Calculated properties

Compound, Functional, Remark, Cahill-Pohl minimum thermal conductivity at 300 K [W/(m K)], Cahill-Pohl minimum thermal conductivity at high temperature [W/(m K)], Longitudinal speed of sound [km/s], Transverse speed of sound [km/s]
"melt-quenched amorphous SiON (37.7 at.% Si, 36.1 at.% O and 26.2 at.% N)", r2SCAN+rVV10, a learned potential made the glass; the cells have voids, 1.3, 1.7, 7.70, 4.43
"melt-quenched amorphous tantalum niobium aluminum oxide (Nb/(Ta+Nb+Al) = 0.18, Al/(Ta+Nb+Al) = 0.14)", r2SCAN+rVV10, a learned potential made the glass, 0.82, 0.89, 4.25, 2.43
"melt-quenched amorphous SiMgON (35 at.% Si, 8.8 at.% Mg, 11.2 at.% O and 45 at.% N)", r2SCAN+rVV10, a learned potential made the glass, 1.5, 2.2, 9.05, 5.28
"melt-quenched amorphous zinc silicon tungsten indium oxide (Si/(Zn+Si+W+In) = 0.3, W/(Zn+Si+W+In) = 0.2, In/(Zn+Si+W+In) = 0.06)", r2SCAN+rVV10, a learned potential made the glass, 0.77, 0.83, 4.04, 2.19